Calculated properties

## orthorhombic NiCu (Pmma, orthorhombic)
RPA@r2SCAN results
remark: doubtful: it includes the strain energy of another functional's geometry
E_form: 0.05 eV/atom

## rhombohedral Ge₂AlTaO₆ (R-3, rhombohedral), R-3 ordering, 0% unlike pairs
GAM results
remark: doubtful: it includes the strain energy of another functional's geometry
E_form: -1.68 eV/atom

## CN2OS2 (P212121)
SOGGA results
remark: doubtful: it includes the strain energy of another functional's geometry
E_form: 0.16 eV/atom

## tetragonal PbBa₂GeO₆ (P4/mmm, tetragonal)
PBEsol results
E_form: -1.97 eV/atom

## trigonal ZrCaSO₆ (P312, trigonal)
RPA@r2SCAN results
E_form: -2.29 eV/atom

## hexagonal CoSrSb (P6₃/mmc, hexagonal)
SevenNet-0 (machine-learned potential) results
E_form: -0.39 eV/atom

## cubic Mg₂GeSe₄ (Fd-3m, cubic)
LDA results
remark: doubtful: it includes the strain energy of another functional's geometry
E_form: -0.73 eV/atom

## rhombohedral Zr₂WVC₄ (R-3m, rhombohedral)
PBEsol results
E_form: -0.56 eV/atom